Computed values

[GGA-PBEsol] PbTiO3 (lead titanium oxide) (R3m): formation enthalpy = -2.4 eV per atom; vs observed: PbTiO3 (P4mm): formation enthalpy = -1195 kJ/mol (298 K)
[DFT-LDA] RbAu5 (P6/mmm): frequency of the lowest Γ-point optical mode (negative values denote imaginary frequencies) = 59.76 1/cm